DFT (PBEsol) gives a neutral Cu-on-P antisite in YCuP in P63/mmc (24-atom cell, from the pure elements) an energy of formation of 3.47 eV.

MACE-MPA-0 (machine-learned potential) gives the neutral point defect Co_{V} in Au1 Co2 V2 in No. 127 (pure-element reservoirs, 30-atom supercell) an energy of formation of 0.72 eV.

DFT (PBEsol) gives the neutral point defect In_{Bi} in Au4 Bi1 In1 Sb2 in No. 139 (pure-element reservoirs, 32-atom supercell) an energy of formation of -0.28 eV.

r2SCAN meta-GGA predicts that the neutral point defect V_{Zn} (site 3 of 3) in Al1 Y6 Zn5 in No. 65 (pure-element reservoirs, 36-atom supercell) has an energy of formation of 1.44 eV.

MACE-MPA-0 (machine-learned potential) predicts that a neutral Y-on-La antisite in LaYCo2 in Amm2 (28-atom cell, from the pure elements) has an energy of formation of -0.28 eV.

MACE-MPA-0 (machine-learned potential) predicts that a neutral Pd vacancy in YPd2Al3 in P6/mmm (54-atom cell, from the pure elements) has an energy of formation of 2.36 eV.

MACE-MPA-0 (machine-learned potential) gives the neutral point defect O_{i} in Heusler ZrAu2In (pure-element reservoirs, 32-atom supercell) an energy of formation of -1.46 eV.

DFT (PBEsol) gives the neutral point defect Zr_{Ir} in Ir1 Mo1 Nb1 Zr1 in No. 216 (pure-element reservoirs, 32-atom supercell) an energy of formation of 2.11 eV.

HSE06 hybrid DFT gives the neutral point defect V_{Zr} in Ni1 Si4 Ti2 Zr1 in No. 6 (pure-element reservoirs, 32-atom supercell) (remark: doubtful: it includes the strain energy of another functional's geometry) an energy of formation of 3.38 eV.

DFT-LDA predicts that the neutral point defect V_{Sb} (site 2 of 3) in Al2 As1 In2 Sb3 in No. 6 (pure-element reservoirs, 32-atom supercell) (remark: doubtful: it includes the strain energy of another functional's geometry) has an energy of formation of 2.31 eV.

DFT-LDA predicts that the neutral point defect O_{i} in Au1 Ca6 Pt5 in No. 71 (pure-element reservoirs, 24-atom supercell) (remark: doubtful: it includes the strain energy of another functional's geometry) has an energy of formation of -3.47 eV.

mBEEF predicts that the neutral point defect V_{Ga} (site 1 of 3) in Al5 As1 Ga3 N7 in No. 8 (pure-element reservoirs, 32-atom supercell) (remark: doubtful: it includes the strain energy of another functional's geometry) has an energy of formation of 1.64 eV.

DFT (PBEsol) predicts that the neutral point defect V_{Pd} (12-fold site) in Pd5 Sc1 Si1 in No. 123 (pure-element reservoirs, 28-atom supercell) has an energy of formation of 2.10 eV.

DFT-LDA gives a neutral Cd vacancy in CdIn2GeN4 in I-42m (32-atom cell, from the pure elements) (remark: doubtful: it includes the strain energy of another functional's geometry) an energy of formation of 4.04 eV.

N12 predicts that the neutral point defect V_{N} (site 4 of 7) in As1 Ga6 In2 N7 in No. 156 (pure-element reservoirs, 48-atom supercell) (remark: doubtful: it includes the strain energy of another functional's geometry) has an energy of formation of 2.54 eV.

r2SCAN meta-GGA predicts that the neutral point defect Sn_{Ga} (4-fold site) in Cu4 Ga3 La2 Sn1 in No. 115 (pure-element reservoirs, 30-atom supercell) has an energy of formation of 0.15 eV.